1. orthorhombic RhPS [No. 29]: r2SCAN+rVV10 shear elastic modulus 115 GPa, E-modulus 284 GPa
2. orthorhombic TaCO4 [No. 65]: r2SCAN+rVV10 density ρ 4.70 g/cm^3, ΔE vs. competing phases 84 meV per atom, cohesive energy 6.84 eV atom⁻¹
3. orthorhombic AcRhO3 [No. 62]: r²SCAN negative of the reaction energy for O2 uptake 1.81 eV per molecule, gravimetric O2 uptake in the first step 2.9 %
4. ScNi2Al2Si [P3m1]: r²SCAN density ρ 4.69 g/cm^3, ΔE vs. competing phases 155 meV per atom, cohesive energy 4.80 eV atom⁻¹, electronic density of states at the Fermi level N(EF) 0.48 per eV per atom